First-principles data

compound	space group	case	theory	remark	result
gallium antimonide	F-43m	V_Ga at the Ga core of the 90° Shockley partial dislocation, Burgers vector 1/6⟨112⟩, line along ⟨110⟩, glide plane (111), core structure: glide set, with the double-period reconstruction, one defect per 17.3 Å of line	HSE06 on r²SCAN geometries	the same calculation in r2SCAN missed its lab check in Si; includes the potential of a charged line, which depends on the cell; an electronic state is unsure	segregation energy from the bulk (charge state -3) to the dislocation core (charge state +1), Fermi level at mid-gap, sign chosen so that positive means attraction 1.13 eV; Eb to the dislocation (q = -1, Eb > 0 attractive) 1.18 eV
a single Ag adatom on TiN(111), with a full layer of NH in the places of the next N	-	-	r²SCAN+rVV10	an idealized termination	d(ad–H), shortest, most stable site 2.35 angstrom; elevation above the unadsorbed surface's outermost atom at the energetically lowest site 1.79 angstrom; Bader partial charge at the energetically preferred site -0.28 e; abs(ms) of the adatom from Hirshfeld partitioning, lowest-energy adsorption site 0.00 μB
the reaction Ir(CH2CHCH2)(CO)3* + O* → Ir(CO)3* + CH2CH(CH2)O* on Ir(211) precovered with 7.7 O per nm²	-	1.82 nm² cell	r²SCAN+rVV10//rev-vdW-DF2	the same calculation in rev-vdW-DF2 missed its lab check on clean surfaces' barriers; the clean surface was searched harder than the layer; an earlier saddle may be higher; the clean surface's cell may differ in width; the clean surface's value is doubtful	change in transition-state energy from the clean surface, with both energies relative to the gas 2.87 eV
H interstitial in an amorphous Sn-Zn mixed oxide (Sn:Zn = 1:1 by moles of metal)	-	155-atom supercell, sample 1	HSE	a learned potential made the glass; not checked against measurements; the RPA puts such levels lower in energy	E_CBM − ε(+1/-1) for the lowest-energy site at each q (hydride only at q = -1) -1.12 eV; CTL (+1/-1) depth from the CBM, most stable site at each charge -0.50 eV
a-Si2N2O (1.7 NH2 nm⁻², 3.4 OH nm⁻², 3.4 NH nm⁻²)	-	etch step (*NH)(*O)SiF2 + H2O(g) → (*NH)SiF2(OH) + *OH (H2O breaking the Si-O back bond; once the site has reacted with 1 HF), Si centre, initial d(Si–F) = 1.58, 1.60 Å, d(Si–O) = 1.62 Å, d(Si–N) = 1.68 Å, breaking the bond initially 1.62 Å long, 1.18 nm² cell	HSE06-D3(BJ)//r²SCAN+rVV10	r2SCAN+rVV10 missed its lab check on barriers; a higher saddle may lie on the way; its edge-sharing tetrahedra may be unusually reactive; one patch of a glass that a learned potential made; one site of one small amorphous model; the surface is metastable, as it has a lower form	Ea (from the adsorbed state) 1.88 eV
interstitial O near the interface of Al2O3 on cation-terminated In0.5Ga0.5As(001)	-	5.8 Å into the amorphous Al2O3 from interface 1, the upper cation-terminated (001) face of In0.5Ga0.5As against Al2O3, bonded to 2 Al + 1 O at charge 0, bonded to 3 Al at charge -2, Fermi level at the VBM of In0.5Ga0.5As, against O2 molecules	HISS	one site in one model; includes a wider rearrangement of the stack; not converged with the cell's size; not checked against measurements	E^f (q = -2) -0.35 eV
CH3O on aluminum-terminated D0₂₃-structured ZrAl3(110)	-	-	RPBE//rev-vdW-DF2	the same calculation in rev-vdW-DF2 missed its lab check	energy of formation from CH4(g), H2O(g) and H2(g) -0.01 eV
C on Hf's site near the interface of amorphous HfO2 on amorphous SiO2	-	0.1 Å into the amorphous SiO2 from interface 2, at a site bonded to 7 O	TASK	one site in one model; includes a wider rearrangement of the stack; involves a charge at which the stack's own anions bond to each other; not converged with the cell's size; its depth differs with its charge; the same calculation in HSE06 missed its lab check	U_eff (q = +1) 0.42 eV
regular Si atom (as a self-trapping site) near the interface of amorphous SiO2 on amorphous InGaZnO4 (model 2)	-	interface 2, depth 6.1 Å into a-SiO2, 4 oxygen neighbors	r²SCAN	one site in one model; shallow levels aren't counted	stable charge state across the a-InGaZnO4 band gap 0.00 e
amorphous indium-gallium oxide (1:1 In:Ga)	-	O atom (neighbours Ga at 1.90 Å (which has 4 O), Ga at 1.97 Å (3 O), In at 2.13 Å (5 O), In at 2.24 Å (4 O); 3.14 Å from the defect) at an O vacancy holding one H (charge -1; as H on metal; the missing O was bonded to 1 In and 2 Ga; nearest metals Ga at 2.0 Å, Ga at 2.2 Å, In at 2.3 Å, In at 2.8 Å and In at 3.5 Å)	HSE06 ΔSCF on r²SCAN geometries	not checked against measurements; a learned potential made the glass; metals trap two of the electrons, and in HSE06 such forms are almost never as stable as charge +1; includes a lasting rearrangement of the glass; without the cell's charged background, about 0.2 eV higher per unit of positive charge	O 1s XPS binding energy shift vs. the mean over O atoms in the defect-free film 0.89 eV
monoclinic HfO2	P21/c	F on O's site next to Mg on Hf's site, charge 0, spin 1/2, on the O site with 3 Hf at a mean 2.08 Å, about C1 symmetry, nucleus: Hf with 7 O at 2.04 to 2.23 Å, 2.23 Å from the atom with the most spin	PBEsol on HSE06 geometries	this charge is never the stable one	Voronoi spin population of the atom -0.010 electrons
reaction Ni(dmap)2* → Ni(CH3N(CH3)CH2C(CH3)O)(dmap)* + H* on Al/Ni-terminated NiAl(110) precovered with 4.9 Al(CH3) per nm²	-	1.64 nm² cell, dmap: 1-dimethylamino-2-propoxide	harmonic transition-state theory on optB88-vdW//rev-vdW-DF2	the same calculation in rev-vdW-DF2 missed its lab check on clean surfaces' barriers; the layer rearranges into a higher form than its reference, and a lower one may exist; an adsorbed state may be short-lived; the barrier may be too high, as the path starts above the reactants' lowest state	log₁₀ of the forward rate constant kf (s⁻¹) at 200 °C 1.7; log₁₀ of the forward rate constant kf (s⁻¹) at 300 °C 3.9; log₁₀ of the forward rate constant kf (s⁻¹) at 400 °C 5.4